crystal & symmetry & theory & result \\
\hline
ThMgIr$_{2}$H$_{6}$ & R-3m & r2SCAN & zz component of the Ir electric-field-gradient tensor in its principal axis system -4.56 ×10²¹ V/m²; EFG asymmetry (Ir) 0.00; magnitude of the Ir quadrupole coupling constant 90.0 MHz; highest Ir NQR frequency 45.0 MHz \\
IrTlPbH$_{6}$ & P3m1 & r2SCAN & zz component of the Ir electric-field-gradient tensor in its principal axis system -10.3 ×10²¹ V/m²; EFG asymmetry (Ir) 0.00; magnitude of the Ir quadrupole coupling constant 203 MHz; highest Ir NQR frequency 101 MHz \\
Y3NiPt2Sn3 & P-62m & r2SCAN & zz component of the Pt electric-field-gradient tensor in its principal axis system 28.7 ×10²¹ V/m²; EFG asymmetry (Pt) 0.00 \\
mercury(II) bromide & P-3m1 & r2SCAN+rVV10 & zz component of the Hg electric-field-gradient tensor in its principal axis system 1.39 ×10²¹ V/m²; EFG asymmetry (Hg) 0.00; magnitude of the Hg quadrupole coupling constant 13.0 MHz; highest Hg NQR frequency 6.52 MHz \\
BaAuAl & P4/nmm & r2SCAN & zz component of the Au electric-field-gradient tensor in its principal axis system 6.02 ×10²¹ V/m²; EFG asymmetry (Au) 0.00 \\
Sc$_{2}$Mg$_{2}$Ag$_{2}$AuTl & P-4m2 & r2SCAN & zz component of the Au electric-field-gradient tensor in its principal axis system -0.81 ×10²¹ V/m²; EFG asymmetry (Au) 0.00; magnitude of the Au quadrupole coupling constant 10.7 MHz; highest Au NQR frequency 5.36 MHz \\
BaRhIrAs2 & I-4m2 & r2SCAN & zz component of the Ir electric-field-gradient tensor in its principal axis system 2.01 ×10²¹ V/m²; EFG asymmetry (Ir) 0.00; magnitude of the Ir quadrupole coupling constant 39.6 MHz; highest Ir NQR frequency 19.8 MHz \\
K$_{2}$HgPdBr$_{6}$ & P2$_{1}$/c & r2SCAN+rVV10 & zz component of the Hg electric-field-gradient tensor in its principal axis system -43.8 ×10²¹ V/m²; EFG asymmetry (Hg) 0.19 \\